Simulation summary

rev-vdW-DF2 predicts that the formation of adsorbed hydrogen and oxygen atoms from adsorbed OH on silicon-terminated hexagonal MoSi2(10-11) (remark: not checked against measurements) has a reaction energy (each species adsorbed separately) of -0.31 eV.
PBE0-D3(BJ) on r2SCAN+rVV10 geometries gives the reaction Si-OH + HCl → Si-Cl + H2O of one molecule with one Si-OH bond in SiO2 glass with six Si atoms per OH group (represented by Si36O75H6) (mean over 3 typical bonds) (remark: the same calculation in r2SCAN+rVV10 missed its lab check on reaction energies; the glass is a bond-switching model) a reaction energy (from the free gas and the empty glass, with the by-product removed to the gas, negative if favourable) of 0.25 eV.
RPBE//rev-vdW-DF2 predicts that *CHCHCHO + *O → *CCHCHO + *OH on Cu(111) (remark: not checked against measurements) has a reaction energy (each species adsorbed separately) of -0.19 eV.
r2SCAN+rVV10//rev-vdW-DF2 predicts that *CH2C(O)CHCHCH + *O → *CH2C(O)CHCCH + *OH on Mo(110) (remark: not checked against measurements) has a reaction energy (each species adsorbed separately) of 0.68 eV.
r2SCAN+rVV10//rev-vdW-DF2 predicts that the reaction CH3NCCH2* → CH3NC* + CH2* on Si-terminated MnP-type RhSi(011) (axes b < a < c) (remark: not checked against measurements) has a reaction energy (each species adsorbed separately) of 1.03 eV.
rev-vdW-DF2 predicts that the reaction cyclo[CH2CH2CH2CHCHCH]* → chd* + H* on Si-terminated Mo5Si3(110) (chd: 1,3-cyclohexadiene) (remark: not checked against measurements) has a reaction energy (each species adsorbed separately) of -0.34 eV.
rev-vdW-DF2 gives the Cl-elimination step cyclo[CH(SiCl3)CHCHCHCH]* → cyclo[CH(SiCl2)CHCHCHCH]* + Cl* on a NiSi(111) slab with Ni/Si termination (remark: not checked against measurements) a reaction energy (each species adsorbed separately) of -1.17 eV.
rev-vdW-DF2//r2SCAN+rVV10 gives the reaction [C4H10N]* + MoCl5 → Cl* + [C4H10N]MoCl4 at a full inhibitor layer of butylamine (bound by BuNH2 → C4H10N* + ½ H2; 6.1 per nm²) on W(110) (clean surface) (1.48 nm² cell) (remark: not checked against measurements; other bonds change too) a reaction energy (from the separated reactants to the adsorbed products) of -0.37 eV and a reaction energy (from the separated reactants to the separated products) of 0.32 eV.
rev-vdW-DF2//r2SCAN+rVV10 predicts that the reaction [C6H6N]* + MoOCl4 → Cl* + [C6H6N]MoOCl3 at a full inhibitor layer of aniline (bound by aniline + OH* → C6H6N* + H2O; 4.5 per nm²) on amorphous Al2O3 with 7.2 OH per nm² (1.11 nm² cell) (remark: not checked against measurements; in the adsorbed product the ligand only bridges to the surface; one patch of a glass that a learned potential made; the slab has a lower form) has a reaction energy (from the separated reactants to the adsorbed products) of 2.67 eV.
optB88-vdW//rev-vdW-DF2 gives the reaction CH3CCH2* → CH3CCH* + H* on Al-terminated θ-CuAl2(001) (remark: not checked against measurements) a reaction energy (each species adsorbed separately) of 0.52 eV.
HSE06-D3(BJ)//r2SCAN+rVV10 with a ωB97M-V cluster correction predicts that the reaction Si2H6(g) → Si2H5* + H* (dissociative adsorption) at the two atoms of the upper terrace's last dimer (bare Si and bare Si) on otherwise H-covered Si(001)-2×1 with rebonded SB steps (4.73 nm² cell) (remark: not checked against measurements; a bare dimer is flat rather than buckled in some state) has a reaction energy (from the separated reactants to the product) of -2.52 eV.
RPBE//rev-vdW-DF2 predicts that Ta(CH3O)2N* decomposition to Ta(CH3O)N* and CH3O* over the N-terminated (10-11) facet of epsilon-TaN (remark: this method puts whole depositions too far uphill) has a reaction energy (each species adsorbed separately) of 0.15 eV.
r2SCAN+rVV10//rev-vdW-DF2 gives the reaction of adsorbed NH with adsorbed O to give adsorbed OH and adsorbed N on the (110) surface of RhAl terminated by both Al and Rh (remark: not checked against measurements) a reaction energy (each species adsorbed separately) of 1.05 eV.
HSE06-D3(BJ)//r2SCAN+rVV10 gives the reaction Hf(NEtMe)4 → Hf(NEtMe)3* + NEtMe* (dissociative adsorption) on bare α-quartz SiO2(0001), closed by siloxane bridges (1.44 nm² cell) (remark: not checked against measurements; may be largely strain) a reaction energy (from the separated reactants to the product) of 2.23 eV.
r2SCAN+rVV10//rev-vdW-DF2 predicts that the reaction BHF* → BF* + H* on Ir(211) (remark: not checked against measurements) has a reaction energy (each species adsorbed separately) of -1.85 eV.
RPBE//rev-vdW-DF2 gives the reaction cyclo[CH2CH2CH2CHCH]* → cyclo[CH2CH2CHCHCH]* + H* on Si-terminated C49-TiSi2(021) (axes a < c < b) (remark: not checked against measurements) a reaction energy (each species adsorbed separately) of 0.54 eV.
rev-vdW-DF2//r2SCAN+rVV10 gives the etch step *TaO + *Cl → TaOCl(g) (the Ta is an adatom, and takes Cl from the terrace) on Ta(110) with 3.3 Cl/nm² on the terrace (1.23 nm² cell) (remark: not checked against measurements) a reaction energy (to the adsorbed products, before desorption) of 0.26 eV and a reaction energy (to the adsorbed product in its lowest form found) of -0.18 eV.
RPBE//r2SCAN+rVV10 predicts that the reaction Cl* + H* → HCl(g) (recombinative desorption) at two neighbouring top atoms (Si-Cl and Ge-H) on otherwise H-covered Si(111) (1.15 nm² cell) (remark: not checked against measurements; a state with two lone dangling bonds may have a lower, spin-polarized form) has a reaction energy (to the separated products) of 2.45 eV, a reaction energy (to the adsorbed products, before desorption) of 2.37 eV and a desorption energy of the gaseous product of 0.08 eV.
rev-vdW-DF2 predicts that the reaction CNH2* → CNH* + H* on Al/Sc-terminated Al3Sc(111) (remark: not checked against measurements) has a reaction energy (each species adsorbed separately) of -0.08 eV.
rev-vdW-DF2 gives the decomposition of chemisorbed or physisorbed BBB to surface-bound B2 and B on Co/Si-terminated CoSi(100) (remark: not checked against measurements; the surface itself rearranges; an adsorbed atom has sunk below the surface) a reaction energy (each species adsorbed separately) of 0.31 eV.
optB88-vdW//rev-vdW-DF2 predicts that WCl5* → WCl4* + Cl* on Si-terminated tetragonal WSi2(112) with 14.5 preadsorbed Si atoms/nm² (1.24 nm² cell) (remark: this method puts whole depositions too far uphill; the surface itself rearranges; an adsorbed state may be short-lived; the search may have missed a lower arrangement of the layer) has a reaction energy (each species adsorbed separately) of -1.08 eV.
r2SCAN+rVV10 gives the reaction thiophene → C4H3S* + H* (by C-H scission) on Ru(0001) (clean surface) (1.01 nm² cell) (remark: not checked against measurements) a reaction energy (from the separated reactants to the adsorbed products) of -2.74 eV.
r2SCAN+rVV10 predicts that the etch step HF(g) → F (on 1 Sn) + H (on 1 O) (HF splitting its H-F bond, starting over Sn and O) on bare rutile SnO2(110) (1.29 nm² cell) (remark: not checked against measurements; sensitive to the slab's thickness) has a reaction energy (from the separated reactants to the product) of -2.30 eV.
r2SCAN+rVV10//rev-vdW-DF2 predicts that the reaction Rh(CH2CHCHCH2)(Cp)* → Rh(CH2CHCCH2)(Cp)* + H* on Rh(111) (remark: this method puts whole depositions too far uphill; the slab's lower magnetic state isn't used) has a reaction energy (each species adsorbed separately) of -0.63 eV.